otherwise hydrogen-covered, 2×1-reconstructed (001) surface of silicon, reaction Sb(CH3)3(g) → Sb(CH3)2* + CH3* (dissociative adsorption) at the two atoms of one dimer (bare Si and bare Si), simulation box cross-sectional area: 2.36 nm2
functional: r²SCAN+rVV10
remark: so low a frequency is only rough
lower bound on the imaginary frequency of the transition state: 55 cm⁻¹

α-cristobalite SiO2(101) slab with 4.9 single Si–OH groups per square nanometer of surface, reaction O-SiH2Me* + NH3 → O-SiHMe(NH2)* + H2 (co-reactant's ligand exchange; following O-H* + SiH3Me → O-SiH2Me* + H2; the grafted Si is bonded to one O of the surface), simulation box cross-sectional area: 1.63 nm2
functional: r²SCAN+rVV10
lower bound on the imaginary frequency of the transition state: 583 cm⁻¹